Ga monomer on Au(100) by r2SCAN+rVV10 → adatom–Au bond length (shortest) at the most stable site 2.54 Å, perpendicular height over the clean surface's highest atom, in the most favorable site 1.36 Å, Bader charge in the most favourable adsorption site 0.60 e, absolute Hirshfeld spin moment of the adatom at its most stable site 0.00 μB
water-induced In–P bond scission in aqueous In(OH)2(H2O)-PH2 (a molecular model of InP), hydrolyzed in pure water, 3 more waters included explicitly by r2SCAN-D4/SMD//B3LYP-D4 (remark: this method missed its lab check; the change with temperature is unreliable; the metal has fewer neighbors than in many solids, so may react far more easily than its film; the metal may hold too few waters; ωB97M-V's barriers on metals are below measured ones) → log₁₀(k_TST/s⁻¹) per bond (pure H₂O, 80 °C) 0.8, log₁₀(k_TST/s⁻¹) per bond (pure H₂O, 160 °C) 2.4
cubic perovskite SrTiO3, Pt_i defect by DD-RSH-CAM → nearest-neighbour Pt–O distance, charge state +4 1.90 Å, nearest-neighbour Pt–O distance, charge state +3 1.90 Å, nearest-neighbour Pt–O distance, charge state +2 2.01 Å, nearest-neighbour Pt–O distance, charge state +1 2.08 Å
niobium interstitial in amorphous ZrB2, largest-void insertion with ionic relaxation, mean of the per-site values by r²SCAN (remark: a learned potential made the glass) → Bader charge of Nb at the saddle point of the lowest-barrier hop 0.72 e, Bader volume of Nb at the transition state of the easiest hop 15.3 Å³, Nb magnetic moment at the saddle point of the easiest hop 0 μB, shortest interatomic distance to Nb at the saddle point of the minimum-barrier jump 2.18 Å